Calculated properties

Compound; System; Method; Remark; Result
α-cristobalite SiO2(101) with 4.9 single silanols per nm²; "band of the Si-O stretch of OH bonded to Si (mixed with the bend of OH bonded to Si; motion of the slab's own bonds; 6 modes per cell) at the reacting site before the step O-H* + SiMe2(NMe2)2 → O-SiMe(NMe2)2* + CH4, 1.6 nm² cell"; r²SCAN+rVV10; such values missed their lab check in r2SCAN+rVV10; "min. harmonic freq. in the band 890 cm⁻¹; upper end of the band's harmonic frequency range 957 cm⁻¹; vibrational wavenumber (harmonic, probing field normal to the surface) 924 cm⁻¹; ν̃_harm for in-plane polarised light 911 cm⁻¹"
gaseous La(iPr-fmd)3; name: tris(N,N'-diisopropylformamidinato)lanthanum; binary-encounter-Bethe (BEB) theory on Hartree-Fock orbitals with an ωB97M-V threshold; not checked against measurements; "electron collisional ionisation rate coefficient in a Maxwellian plasma with kT_e = 2 eV 2.6e-15 m³/s; electron collisional ionisation rate coefficient in a Maxwellian plasma with kT_e = 3 eV 1.6e-14 m³/s; electron collisional ionisation rate coefficient in a Maxwellian plasma with kT_e = 5 eV 9.2e-14 m³/s; electron collisional ionisation rate coefficient in a Maxwellian plasma with kT_e = 10 eV 4.7e-13 m³/s"